Computed values

formula; symmetry; measured; theory; result
Cs2NiCrS4; Fddd; -; r2SCAN+rVV10 shifted to the HSE06 gap; "RI at 589 nm (along a) 4.34; refractive index n along [010] at λ = 589 nm 2.05; n (E ∥ c, λ = 589 nm) 2.16"
BaAg2GeSeS3; P1; -; r2SCAN+rVV10 shifted to the HSE06 gap; "n (λ = 589 nm, E at 46° to a) 2.53; refractive index n at 38° from [010] (λ = 589 nm) 2.71; n (λ = 589 nm, E at 45° to c) 2.74"
Ag2FeF5; Immm; -; r2SCAN+U shifted to the HSE06 gap; "RI at 589 nm (along a) 1.70; refractive index n along [010] at λ = 589 nm 1.76; n (E ∥ c, λ = 589 nm) 1.78"
PdBrCl3; P1, triclinic; -; r2SCAN+rVV10 shifted to the HSE06 gap; "n (λ = 589 nm, E at 44° to c) 2.74; n (λ = 589 nm, E at 40° to a) 3.36; refractive index n at 41° from [010] (λ = 589 nm) 4.05"
Rb2TiCl4F2; C2/m, monoclinic; -; r2SCAN+rVV10 shifted to the HSE06 gap; "n (λ = 589 nm, E at 9° to a) 1.67; refractive index n along [010] at λ = 589 nm 1.84; refractive index at 589 nm nearly normal to the ab plane 1.85"
SrZnF4; P21/c, monoclinic; SrZnF4 (I41/a): refractive index 1.455 (at 589 nm, in the basal plane); r2SCAN shifted to the HSE06 gap; "n (λ = 589 nm, E at 39° to c) 1.48; n (λ = 589 nm, E at 44° to a) 1.49; refractive index n along [010] at λ = 589 nm 1.50"
K2Co3Se4; Fmmm, orthorhombic; -; r2SCAN shifted to the HSE06 gap; "RI at 589 nm (along a) 3.35; refractive index n along [010] at λ = 589 nm 3.32; n (E ∥ c, λ = 589 nm) 2.84"
InTe; C2/m; -; r2SCAN+rVV10 shifted to the HSE06 gap; "refractive index n along [010] at λ = 589 nm 3.54; refractive index n at 589 nm for polarisation normal to (100) 3.64; n (E ∥ c, λ = 589 nm) 3.81"
NaCo2AlF8; P2/m, monoclinic; -; r2SCAN+U shifted to the HSE06 gap; "n (λ = 589 nm, E at 15° to a) 1.44; n (λ = 589 nm, E at 16° to c) 1.45; refractive index n along [010] at λ = 589 nm 1.48"
Cs7Cu6F19; P21/c; -; r2SCAN shifted to the HSE06 gap; "n (λ = 589 nm, E at 48° to a) 1.53; n (λ = 589 nm, E at 41° to c) 1.55; refractive index n along [010] at λ = 589 nm 1.55"
PbHg2UO6; R-3; -; r2SCAN shifted to the HSE06 gap; "ordinary index no at 589 nm (E ⊥ c) 2.51; n (E ∥ c, λ = 589 nm) 2.40"
CaMg5(CO3)(PO4)3(OH); P-1; -; r2SCAN+rVV10 shifted to the HSE06 gap; "refractive index n at 26° from [010] (λ = 589 nm) 1.60; n (λ = 589 nm, E at 23° to c) 1.63; n (λ = 589 nm, E at 34° to a) 1.64"
C2H8MnN10; P21, monoclinic; -; r2SCAN+rVV10 shifted to the HSE06 gap; "refractive index at 589 nm nearly normal to the ab plane 1.61; n (λ = 589 nm, E at 10° to a) 1.94; refractive index n along [010] at λ = 589 nm 2.08"
Hg2SnF6; P-1, triclinic; -; r2SCAN+rVV10 shifted to the HSE06 gap; "n (λ = 589 nm, E at 23° to c) 1.73; n (λ = 589 nm, E at 37° to a) 1.77; refractive index n at 28° from [010] (λ = 589 nm) 2.09"
C4H9NO2; C2/c; -; r2SCAN+rVV10 shifted to the HSE06 gap; "n (λ = 589 nm, E at 24° to a) 1.55; n (λ = 589 nm, E at 27° to c) 1.57; refractive index n along [010] at λ = 589 nm 1.60"
RbCrP2S7; C2, monoclinic; -; r2SCAN shifted to the HSE06 gap; "refractive index at 589 nm normal to the ab plane 2.19; refractive index n along [010] at λ = 589 nm 2.37; RI at 589 nm (along a) 2.43"
FrMnF4·2H2O; C2/c, monoclinic; -; r2SCAN+U shifted to the HSE06 gap; "refractive index at 589 nm normal to the ab plane 1.47; refractive index n along [010] at λ = 589 nm 1.52; RI at 589 nm (along a) 1.53"
Na3MgIr2O6; C2/m, monoclinic; -; r2SCAN shifted to the HSE06 gap; "refractive index n at 14° from [010] (λ = 589 nm) 1.99; n (λ = 589 nm, E at 7° to c) 2.03; n (λ = 589 nm, E at 17° to a) 2.81"
IrAsP; P21/c, monoclinic; -; r2SCAN shifted to the HSE06 gap; "refractive index n along [010] at λ = 589 nm 4.39; n (λ = 589 nm, E at 21° to c) 4.68; n (λ = 589 nm, E at 44° to a) 4.98"
BaSn2S3; C2/c, monoclinic; -; r2SCAN+rVV10 shifted to the HSE06 gap; "n (λ = 589 nm, E at 22° to a) 3.33; refractive index n along [010] at λ = 589 nm 3.57; n (λ = 589 nm, E at 41° to c) 3.90"
K2Ca4USi4O16; P-1, triclinic; -; r2SCAN shifted to the HSE06 gap; "refractive index n at 51° from [010] (λ = 589 nm) 1.65; n (λ = 589 nm, E at 35° to a) 1.68; n (λ = 589 nm, E at 21° to c) 1.71"
K5CuTeS2; P4/mmm, tetragonal; -; r2SCAN+rVV10 shifted to the HSE06 gap; "ordinary index no at 589 nm (E ⊥ c) 1.83; n (E ∥ c, λ = 589 nm) 1.91"
ErW(CN)8·4H2O; P4/nmm, tetragonal; -; r2SCAN+rVV10 shifted to the HSE06 gap; "ordinary index no at 589 nm (E ⊥ c) 0.98; n (E ∥ c, λ = 589 nm) 1.67"
C17H15FO3S; P-1, triclinic; -; r2SCAN+rVV10 shifted to the HSE06 gap; "n (λ = 589 nm, E at 32° to a) 1.68; refractive index n at 42° from [010] (λ = 589 nm) 1.81; n (λ = 589 nm, E at 24° to c) 1.97"
C12H8Cu2N4S3; P2/c, monoclinic; -; r2SCAN+rVV10 shifted to the HSE06 gap; "n (λ = 589 nm, E at 44° to c) 1.80; n (λ = 589 nm, E at 29° to a) 2.20; refractive index n along [010] at λ = 589 nm 2.26"
Mn(H2PO4)2·2H2O; P21/c, monoclinic; -; r2SCAN+U+rVV10 shifted to the HSE06 gap; "refractive index n at 589 nm for polarisation normal to (100) 1.54; refractive index n along [010] at λ = 589 nm 1.58; n (E ∥ c, λ = 589 nm) 1.59"
BeThN2; Cmcm, orthorhombic; -; r2SCAN shifted to the HSE06 gap; "RI at 589 nm (along a) 2.93; refractive index n along [010] at λ = 589 nm 2.84; n (E ∥ c, λ = 589 nm) 2.74"
LaCeBr6; P-6, hexagonal; -; r2SCAN+U shifted to the HSE06 gap; "ordinary index no at 589 nm (E ⊥ c) 1.92; n (E ∥ c, λ = 589 nm) 1.97"
NaThON; R-3m, rhombohedral; -; r2SCAN shifted to the HSE06 gap; "ordinary index no at 589 nm (E ⊥ c) 2.34; n (E ∥ c, λ = 589 nm) 2.26"
AgMnCl5; Cc, monoclinic; -; r2SCAN+U+rVV10 shifted to the HSE06 gap; "n (λ = 589 nm, E at 23° to a) 2.29; refractive index n along [010] at λ = 589 nm 2.69; n (λ = 589 nm, E at 43° to c) 3.07"
Mg5VCl12; C2/m, monoclinic; -; r2SCAN+U+rVV10 shifted to the HSE06 gap; "refractive index at 589 nm normal to the ab plane 1.71; refractive index n at 27° from [010] (λ = 589 nm) 1.74; n (λ = 589 nm, E at 27° to a) 1.74"
C6H6Br2; P3221, trigonal; -; r2SCAN+rVV10 shifted to the HSE06 gap; "ordinary index no at 589 nm (E ⊥ c) 1.84; n (E ∥ c, λ = 589 nm) 2.65"